Computed values

Formula  Space group  Case  Method  Remark  Result
Ga_Al at the 180° (112̄0) domain wall in wurtzite AlN  -  armchair domain wall, defect charge 0, wall area per defect 107 Å², moving as a flat plane  r2SCAN on r2SCAN+rVV10 geometries  not checked against measurements  domain-wall step barrier through the defect, easier direction 2.054 eV; migration barrier for the domain-wall step through the defect, harder direction 2.054 eV; ΔE_barrier for the DW to pass the defect, overall, easier direction 2.168 eV; maximum cumulative energy rise as the domain wall passes the defect, harder direction 2.168 eV; pristine-wall migration barrier for the same area of wall 2.048 eV
cubic Mo₃Pd₂N  P4₁32, cubic  structure optimized with r2SCAN  r2SCAN+SOC + Boltzmann transport with a constant mean free path  not checked against measurements  transverse Lorentz-force magnetoresistance Δρ/ρ (mean over three axes, B × MFP = 100 T nm) 4.4 %; transverse Lorentz-force magnetoresistance Δρ/ρ (mean over three axes, B × MFP = 1000 T nm) 95 %; orbital LMR at B × MFP = 100 T nm (mean of three axes) 2.3 %; orbital LMR at B × MFP = 1000 T nm (mean of three axes) 23 %
gaseous Sn(OH)(acac)⁻  -  doublet, anion of: (acetylacetonato)(hydroxo)tin  ωB97X-D3(BJ)  -  distance from the Sn centre to the nearest ligand O atom 2.033 Å; longest centre–ligand distance r_max(Sn–O) 2.087 Å; θ_min(O–Sn–O) 87 deg; ∠(O–Sn–O)_max 94 deg
Si₂₈B₆P₄O₇₅ model of BPSG with three B and two P for every 14 Si  -  one NO molecule, one cell's bottleneck, ring composition 5 Si, 3 B, 2 P, 10 O, center 1.93 Å from the nearest unperturbed host atom, shortest guest–host distance 2.33 Å (N–O)  rev-vdW-DF2 on r2SCAN+rVV10 geometries  not checked against measurements; the glass is a bond-switching model; the search can miss sites where the gas takes an electron or reacts  gas permeation barrier, taken as the maximum insertion energy along the easiest path through the glass with respect to the free gas 0.90 eV; activation energy for diffusion, from the most stable site to the top of the easiest path through the glass 1.22 eV
monoclinic hafnium dioxide  P2₁/c, monoclinic  Co replacing Hf, charge +2, spin 3/2, about C1 symmetry, nucleus: O with 1 Co at 1.84 Å and 2 Hf at 2.11 to 2.15 Å, 1.84 Å from the atom with the most spin  HSE06 hybrid DFT  a lower, rearranged state exists; the ground state is unsure  oxygen-17 hyperfine interaction tensor eigenvalue closest to zero -4.72 MHz; ¹⁷O principal hyperfine coupling constant (middle by magnitude) 4.88 MHz; ¹⁷O HFC principal value Aii (greatest in magnitude) -9.66 MHz; core-polarization contribution to the ¹⁷O isotropic hyperfine coupling constant 1.12 MHz
gaseous PBr3⁻  -  doublet, anion of: phosphorus tribromide  ωB97X-D3(BJ)  -  charge on the P atom from Hirshfeld population analysis (HPA) 0.04 e; least positive Hirshfeld partial charge among the bromine atoms -0.43 e; highest q_Hirshfeld among the Br atoms -0.17 e; Hirshfeld spin density on P 0.72; Hirshfeld spin population per Br atom 0.09
amorphous InGaZnO₄ quenched at 3 K/ps  -  O atom (of a hydroxyl; neighbours Zn at 2.00 Å (which has 5 O), Zn at 2.05 Å (4 O), In at 2.21 Å (5 O); H at 1.001 Å; 1.0 Å from the defect) at interstitial H (charge +1; as a hydroxyl; nearest metals Zn at 2.4 Å, Zn at 2.4 Å, In at 2.5 Å, Ga at 2.6 Å and Ga at 2.9 Å)  LAK ΔSCF on r2SCAN geometries  a learned potential made the glass; includes a lasting rearrangement of the glass; without the cell's charged background, about 0.2 eV higher per unit of positive charge  O 1s chemical shift in binding energy, referenced to the average of all O sites in the defect-free film 1.42 eV
amorphous multicomponent oxide with In, Ga and Zn cations in a mole ratio of 1:1:2  -  O atom (bonded to 2 In and 1 Ga at 1.90 to 2.09 Å), defect-free, melt-quenched sample 4  LAK on r2SCAN geometries  such values missed their lab check; a learned potential made the glass  C_Q (e²qQ/h) of ¹⁷O 4.76 MHz
reaction LaFCl₂(g) + e⁻ → LaCl₂⁺(g) + F(g) + 2e⁻  -  -  PBE0-D3(BJ)//ωB97X-D3(BJ)  not checked against measurements  thermodynamic energy threshold E_thr at 0 K 12.56 eV
thermal ALD of CoSi2 on Si-terminated CoSi2(111) from Co(iPr-dad)2, then SiHCl3, then H2  -  doses: 10 Pa for 2 s then 100 Pa for 10 s then 100 Pa for 10 s, with 5 s purges, iPr-dad: 1,4-diisopropyl-1,4-diazabutadiene  a mean-field microkinetic model on r2SCAN+rVV10//rev-vdW-DF2 (worse than guessing on published processes)  this model missed its lab check; growth from the precursor alone may be false; the model has no sink for the precursor's carbon, so any that stays limits growth; some by-products' volatility is assumed; no growth of CoSi2, with solid Si3N4 favoured; that may be false, as this functional puts deposition too far uphill; not yet steady  net areal density of Co atoms added per cycle at 300 °C 0.00 atoms/nm²; net areal density of Si atoms added per cycle at 300 °C 0.0066 atoms/nm²
Cu(111) (clean surface)  -  reaction SiH3(NSi2H6) → SiH3* + NSi2H6*, lateral cell area 0.88 nm², under 10 Pa of gas  transition-state theory on r2SCAN+rVV10  this method missed its lab check on sticking probabilities; with estimated vibrations  log10(A / s⁻¹) for the reaction from the adsorbed state at 250 °C 13.0; log10 of the forward rate constant from the adsorbed state (s⁻¹) at 250 °C 3.3
the reaction SiHF3* → SiHF2* + F* on Rh(111)  -  -  r2SCAN+rVV10//rev-vdW-DF2  the same calculation in rev-vdW-DF2 missed its lab check; it probably has a faster way to split; DFT didn't follow the whole path; the slab's lower magnetic state isn't used  energy barrier for the surface reaction from the adsorbed initial state 0.76 eV; apparent activation barrier, referenced to the gas-phase reactant 0.42 eV
HF-modified α-Al₂O₃(0001) (10.2 molecules/nm² adsorbed on the bare surface)  -  removal of one surface atom as AlF3(g), 1.37 nm² slab cell  r2SCAN+rVV10  not checked against measurements; a rebuilt layer, which a real surface needn't reach; an upper bound  energy cost of removal at the easiest site found, with any ligands abstracted from the surface 3.82 eV
sublimation Zn2(C10H24N3O)2(Me)2(s) → Zn2(C10H24N3O)2(Me)2(g) (C10H24N3O has SMILES CN(C)CC([O-])(CN(C)C)CN(C)C)  -  molecular solid, P21/c, 2 f.u. per primitive cell  r2SCAN+rVV10//rev-vdW-DF2  the same calculation in rev-vdW-DF2 missed its lab check on differences between like compounds  energy of sublimation in the static-lattice approximation 178.6 kJ/mol; molar sublimation enthalpy Δ_subH_m(298 K) 175.8 kJ/mol
methylated a-SiO₂ slab modeling SiOCH, bearing 2.8 Si-CH₃ groups and 1.4 OH groups per nm²  -  inhibitor layer of trimethoxy(propyl)silane (bound by Si(nPr)(OMe)3 + H* → SiC5H13O2* + CH4O), in-plane cell area 1.45 nm²  r2SCAN+rVV10  this method missed its lab check on layers' densities and losses; another form might fill its gaps; one patch of a glass that a learned potential made; the slab may have a lower form; this layer may not form  incremental reaction energy per molecule from 0 to 0.7 molecules per nm² -0.73 eV; incremental reaction energy per molecule from 0.7 to 1.4 molecules per nm² 0.58 eV
reaction FeI₂(CO)₄(g) + e⁻ → FeI(CO)₄⁺(g) + I⁻(g) + e⁻  -  -  B2GP-PLYP-D3(BJ)//ωB97X-D3(BJ)  not checked against measurements  thermodynamic energy threshold E_thr at 0 K 6.88 eV
O vacancy decorated with 2 H atoms near the amorphous HfO₂/amorphous InGaZnO₄ interface  -  at a depth of 5.7 Å in amorphous HfO₂ from interface 1  HISS  one site in one model; shallow levels aren't counted; the passivant doesn't stay bonded at the defect; includes a wider rearrangement of the stack  thermodynamically stable charge state for all Fermi levels in the gap of amorphous InGaZnO₄ 4 e
wz-GaN:Zn,Hf with 16.7% Zn and 16.7% Hf as percentages of all cation sites  -  (0001) thin film under +2% biaxial strain, one quasirandom Ga₃₂Zn₈Hf₈N₄₈ supercell  r2SCAN meta-GGA  not checked against measurements  unit-cell edge length a 3.331 Å; unit-cell dimension along the c axis 5.141 Å
Si(100)-(2×1), with one H on each dimer atom  -  S atom (in O2S; bonded to 2 O, and to Si of the surface) of reacted SO2 (inserted into a surface Si-Si bond), coverage 0.85 per nm²  r2SCAN ΔSCF on r2SCAN+rVV10 geometries  not checked against measurements; other products may be lower  ΔBE_initial(S 2p3/2) vs. S bonded to 2 O in SO₂(g) -1.39 eV
TiO₂ glass  -  reaction Ti-O + H2O → Ti-OH + H-O of one molecule with one Ti-O bond, one bond chosen for product stability, 1.82 Å long, coordination 5 O at the attacked Ti and 2 Ti at the leaving O, angle at that O 146°  r2SCAN+rVV10  a learned potential made the glass; other bonds change too; the attacked bond doesn't fully break  zero-point correction to ETS, with the free gas and the empty glass as reference 0.04 eV; ZPE(products) − ZPE(free reactant molecule) − ZPE(empty glass) 0.13 eV
a-Ga-Zn-O (cation ratio Ga:Zn = 1:5)  -  Zn atom (bonded to 3 O; 3.66 Å from the defect) at an O vacancy holding one H (charge +1; as H on metal; the missing O was bonded to 4 Zn; nearest metals Zn at 1.8 Å, Zn at 1.9 Å, Zn at 1.9 Å, Zn at 2.7 Å and Ga at 3.8 Å)  r2SCAN meta-GGA  not checked against measurements; a learned potential made the glass; without the cell's charged background, about 0.2 eV higher per unit of positive charge; with the core hole its sign may differ  initial-state contribution to the Zn 1s binding energy shift from the average over Zn atoms in the defect-free film 0.66 eV; change in the atom's initial-state Zn 1s binding energy on introducing the defect 0.01 eV
gas-phase negative-ion formation process CaI + e⁻ → I⁻ + Ca  -  -  ωB97M-V//ωB97X-D3(BJ)  not checked against measurements  thermodynamic energy threshold E_thr at 0 K -0.33 eV
amorphous GaF3  -  reaction Ga(CH3)* + F* + Al(CH3)3(g) → Ga(CH3)2* + AlF(CH3)2(g) at a top Ga atom (originally bonded to 5 F), 1.39 nm² cell  HSE06-D3(BJ)//r2SCAN+rVV10  not checked against measurements; a state may be metastable; one site of one small amorphous model  ligand-uptake reaction energy -0.28 eV
Si(001) with an overlayer of SiO₂  -  O atom (bonded to 2 Si at 1.62 to 1.65 Å with an angle of 137°; 2.2 Å from the defect's centre; 1.9 Å into the amorphous SiO2 from the interface) at a Si dangling bond (backed by three O) with added Cl (charge 0; 2.9 Å into the amorphous SiO2 from the interface) in a stack  r2SCAN ΔSCF on HSE06 geometries  atoms' shifts narrowly missed their lab check; one small model of the interface  change in the same atom's O 1s binding energy on introducing the defect 0.32 eV
surface-bound Al(CH₃)₂I on aluminum-terminated Al₃Ti(110)  -  -  detailed balance with unit sticking on rev-vdW-DF2  this method missed its lab check on binding energies; an adsorbate has partly split; some starts fell apart, so it may be short-lived  common logarithm of the desorption rate coefficient k_des in s⁻¹ at 200 °C 4.3; common logarithm of the desorption rate coefficient k_des in s⁻¹ at 300 °C 6.6; common logarithm of the desorption rate coefficient k_des in s⁻¹ at 400 °C 8.2
adsorbed PH on Mo(110)  -  -  rev-vdW-DF2  this method missed its lab check  formation energy (reference species: PH₃(g), H₂(g)) -2.38 eV
Si DB with N_2O backbonding near the Si₄O₅N₂/Si(001) interface  -  1.9 Å into the amorphous Si4O5N2 from interface 1, total charge 0, reaction: Si• + H2 → Si-H + H  LC-ωPBE  one path at one site in one model; not checked against measurements  energy of the reaction-path starting point relative to the neutral dangling bond and H₂ at infinite separation 0.01 eV; ΔETS vs. DB⁰ + H₂(g) 0.65 eV; EFS − E(DB⁰) − E(H₂, gas) 0.37 eV; reaction energy for infinitely separated reactants and products 0.36 eV
amorphous In-Ga-Zn oxide (In:Ga:Zn = 2:1:2)  -  In atom (with a share of the trapped electrons; neighbours O at 2.18, 2.21, 2.21, 2.34 and 2.36 Å; nearest metal In at 2.90 Å; 2.64 Å from the defect) at interstitial H (charge -1; as a hydroxyl; nearest metals In at 2.6 Å, In at 2.6 Å, Zn at 2.7 Å, Zn at 2.8 Å and Zn at 3.0 Å)  r2SCAN meta-GGA  such values missed their lab check, which had only other elements; a learned potential made the glass; it may ionize in a larger cell; metals trap two of the electrons, and in HSE06 such forms are almost never as stable as charge +1; includes a lasting rearrangement of the glass; the sign means little, as η is near 1  quadrupole coupling constant C_Q of ¹¹⁵In 143 MHz; asymmetry parameter η of the electric field gradient tensor 0.95
reaction Ru(EtCp)(dmpd)* → Ru(EtCp)* + dmpd* on Ru(0001) precovered with 1.3 (EtCp) per nm²  -  1.59 nm² cell, dmpd: 2,4-dimethylpentadienyl  optB88-vdW//rev-vdW-DF2  the same calculation in rev-vdW-DF2 missed its lab check on clean surfaces' barriers; only an estimate, as no saddle converged  energy barrier for the surface reaction from the adsorbed initial state 2.18 eV; apparent activation barrier, referenced to the gas-phase reactant 0.88 eV
3C-SiC  F-43m  interstitial Ru  r2SCAN meta-GGA  this charge state isn't settled  shortest Ru–C bond length, q = -1 2.01 Å
hexagonal GaN (gallium mononitride)  P6₃mc, hexagonal  IDB* configuration of the (101̄0) inversion domain boundary, 2% biaxial tensile strain in the plane, periodic repeat of 30 Å  TASK on r2SCAN geometries  not checked against measurements  calculated energy gap Eg of the pristine crystal (no fault) 2.743 eV
H-terminated Ge(100)-(2×1) (one H per dimer atom)  -  etch step (*Ge)2(*GeH)GeH + H2O(g) + H2O(g) → (*Ge)(*GeH)GeH(OH) + *GeH + H2O(g) (H2O breaking the Ge-Ge back bond, with a second H2O as the proton's relay), A_cell = 1.28 nm²  r2SCAN+rVV10  -  μ⊥(TS) − μ⊥(initial surface) per cell, positive toward the vacuum 0.10 e Å; change in perpendicular dipole moment per cell from the starting surface to the end of the step (positive towards the vacuum, any evolved gas removed) -0.22 e Å